Simulation summary

Boltzmann equation in the hybrid HSE06, with O's mass set to 4 run on cubic barium stannate (No. 221), temperature: 300, grain: 20, mass of: O, mass: 4.0 finished: HSE06 Boltzmann-transport mean phonon thermal conductivity at 300 K with mass substitution on one element = 13.17 W/m·K, lattice thermal conductivity along the most conductive direction at 300 K from the Boltzmann transport equation (HSE06, atomic mass of one element changed) = 13.17 W/m·K, HSE06 Boltzmann-transport lattice thermal conductivity κ_l along the poorest-conducting direction at 300 K after mass substitution on one element = 13.17 W/m·K, κ_ph along the most conductive direction divided by κ_ph along the least conductive at 300 K (Peierls–Boltzmann equation, HSE06, one element's mass artificially changed) = 1.00, mean lattice thermal conductivity κ_l at 300 K from HSE06 Boltzmann transport, with all elements monoisotopic and one assigned a different mass = 13.66 W/m·K, average phonon linewidth-to-frequency ratio at 300 K from the HSE06 Boltzmann transport equation with the mass of one element altered = 2.21 %